Calculated properties

- Ga2AlBN2As2 [Pm], 1/1 superlattice: PBE DOS within ~0.4 eV of EF 0.095 states/eV per atom
- Cu6PdRhN2 [P4/mmm], 1/1 superlattice: r2SCAN (remark: doubtful) DOS within ~0.4 eV of EF 0.397 states/eV per atom
- Be2YNbSiGe [P3m1], 1/1 superlattice: r2SCAN DOS within ~0.4 eV of EF 0.225 states/eV per atom
- ordered Ta0.5Nb0.5SSe [P3m1], 4/4 superlattice: PBE+rVV10L (remark: doubtful) DOS within ~0.4 eV of EF 0.652 states/eV per atom
- Co2Pd2BiSbAs2 [Pmm2], 1/1 superlattice: r2SCAN DOS within ~0.4 eV of EF 0.641 states/eV per atom
- NbMoSSe3 [Pmm2]: r²SCAN+rVV10 DOS within ~0.4 eV of EF 0.419 states/eV per atom
- Ir2Ni2GeSi3 [Pm]: PBEsol DOS within ~0.4 eV of EF 0.327 states/eV per atom
- TiVCN [P4/mmm]: PW91 DOS within ~0.4 eV of EF 0.532 states/eV per atom
- MgInNb6 [P-4m2], 2 + 2 superlattice: PBEsol (remark: doubtful: the average over energy may be far from the value at the Fermi level itself, and can even change the other way) DOS within ~0.4 eV of EF 1.291 states/eV per atom
- cubic Laves phase MgZn2: vdW-DF2 DOS within ~0.4 eV of EF 0.258 states/eV per atom
- CuPt [P4/mmm], 3/3 superlattice: PBE DOS within ~0.4 eV of EF 0.773 states/eV per atom, free-carrier plasma energy averaged over all directions 6.265 eV, Drude plasma frequency for light polarized in the basal plane 6.821 eV, intraband plasma frequency ωp (E ∥ c) 4.969 eV, orientationally averaged ρλ figure of merit 7.271 10⁻¹⁶ Ω m², in-plane ρλ product 6.052 10⁻¹⁶ Ω m²
- Au2CuIn [Pmmm]: r2SCAN DOS within ~0.4 eV of EF 0.275 states/eV per atom